First-principles data

ordered Hg0.5Mg0.5Se0.5Te0.5 (R3m); RPBE; frequency of the lowest Γ-point optical mode (negative values denote imaginary frequencies) 22.21 cm⁻¹
LiCd2 (P6/mmm); PET-OMat-S (machine-learned potential); bulk modulus B 37 GPa